{"formula": "Sc3PdCu8", "sg": "P3m1", "case": "neutral Pd-on-Cu antisite (site 3 of 4), 36-atom cell", "xc": "r2SCAN", "electronic density of states near the Fermi level (within about 0.4 eV) [states/eV per atom]": 0.567}
{"formula": "WCu4Al3", "sg": "P4/mmm, tetragonal", "case": "(110) surface, 3.9 Å film", "xc": "PBEsol", "electronic density of states near the Fermi level (within about 0.2 eV) [states/eV per atom]": 0.403}
{"formula": "ScPdNiGa", "sg": "F-43m, cubic", "case": "Ta replacing Sc, 1 in 8", "xc": "PBEsol", "electronic density of states near the Fermi level (within about 0.4 eV) [states/eV per atom]": 0.595}
{"formula": "Ag3Cu7", "sg": "Pmmm", "case": "(110) surface, 8.1 Å film", "xc": "HSE06", "remark": "doubtful: it includes the strain energy of another functional's geometry", "E_surf [J/m^2]": 1.12}
{"formula": "Na2YbCdSb2", "sg": "Pmc21, orthorhombic", "case": "In replacing Cd, 1 in 4", "xc": "PBEsol", "remark": "doubtful", "lattice parameter c [Å]": 7.541}
{"formula": "Y2Rh3Cu", "sg": "R-3m, rhombohedral", "case": "Ag replacing Cu, 1 in 4", "xc": "PBEsol", "electronic density of states near the Fermi level (within about 0.4 eV) [states/eV per atom]": 0.754}
{"formula": "IrSn", "sg": "P-3m1, trigonal", "case": "As replacing Sn, 1 in 18", "xc": "PBEsol", "electronic density of states near the Fermi level (within about 0.4 eV) [states/eV per atom]": 0.411}
{"formula": "PtGeTe", "sg": "Pca21, orthorhombic", "case": "(010) surface, 12.6 Å film", "xc": "r²SCAN+rVV10", "CBM depth below vacuum [eV]": 5.07}
{"formula": "Sc4HfN5", "sg": "Immm", "case": "(010) surface, 6.7 Å film", "xc": "HSE06", "electronic density of states near the Fermi level (within about 0.2 eV) [states/eV per atom]": 0.145}
{"formula": "LaPbO2Cl", "sg": "P21/m, monoclinic", "case": "(001) surface, 15.8 Å film", "xc": "HSE12", "calculated band-gap energy [eV]": 4.35}
{"formula": "Nb8Ir", "sg": "I4/mmm", "case": "(100) surface, 19.4 Å film", "xc": "r²SCAN+SOC", "E_vac − EF [eV]": 3.70}
{"formula": "Co2Al", "sg": "Cmmm", "case": "(100) surface, 6.0 Å film", "xc": "PBEsol", "E_surf [J/m^2]": 2.40}
{"formula": "HfGeSe", "sg": "P4/nmm", "case": "(100) surface, 3.7 Å film", "xc": "PBEsol", "remark": "doubtful", "E_vac − EF [eV]": 4.50}
{"formula": "FeGa3", "sg": "P42/mnm, tetragonal", "case": "Mg replacing Ga (3-fold site), 1 in 24", "xc": "PBEsol+DMFT", "largest lasting magnetic moment of any d shell in the paramagnetic regime [μB]": 0.421, "maximum instantaneous local moment of a d shell [μB]": 1.698}
{"formula": "SrHf2N3", "sg": "Immm, orthorhombic", "case": "neutral Sr-site vacancy, 30-atom cell, from the pure elements", "xc": "PBEsol", "formation enthalpy [eV]": 1.97}
{"formula": "ZnGa4GeN6", "sg": "Cm, monoclinic", "case": "neutral Ga-site vacancy (site 2 of 2), 36-atom cell", "xc": "PBEsol", "remark": "doubtful: the moment doesn't fit the electron count, so bands are partly filled on this k-mesh", "net spin magnetisation per cell [μB]": 2.395, "highest spin moment of any atom [μB]": 0.497}